Computed values

We ran RPBE on the interfacial boron interstitial in coincidence-matched CoSi2(111)/Ru(0001) with the CoSi2 slab terminated by Si (areal solute density 1/0.86 nm⁻², commensurate 7:13 surface cells, θ = 5.2°, ε(Ru) = 2%, 2%) (remark: not checked against measurements; an idealized interface, with no sites tried inside the Ru; it's nearly two separate defects in one place; it has slipped into the other material's first layer) and found that its segregation energy from its most stable form, which pushes one Co off its site into an interstice, in bulk CoSi2 (negative if bound) (most stable site) is -1.25 eV.

We ran r2SCAN meta-GGA on interstitial B in the coincidence interface between N-terminated WC-type TaN(0001) and Si-terminated CoSi2(111) (ground-state interstitial site, one solute per 0.86 nm² of interface, 7:12 surface-cell match, rotation angle 10.9°, TaN under -2.2% and -2.2% in-plane strain) (remark: not checked against measurements; an idealized interface, with no sites tried inside the TaN; it's nearly two separate defects in one place; a lower structure may exist; the clean interface may be only metastable) and found that its segregation energy from its most stable form, which pushes one Co off its site into an interstice, in bulk CoSi2 (negative if bound) is -1.40 eV.